DFT results

compound & space group & case & theory & result \\
\hline
hexagonal AlB$_5$N$_6$ & P-62m & at 1.5 GPa & GFN1-xTB (tight binding) & hole mass (harmonic mean over directions) 1.347 m_e \\
hexagonal ordered W$_{0.4}$Mo$_{0.6}$N & P-6m2 & -1.6% biaxial strain parallel to (0001) & DFT (PBEsol) & mean in-plane stress, positive in tension -12.02 GPa \\